With r2SCAN+rVV10, we obtain for C16H12O2S9 [P-1] a number of electrons in occupied 3p states per S atom of 3.8 and a band center ε_3p − E_VBM of occupied S states of -4.79 eV.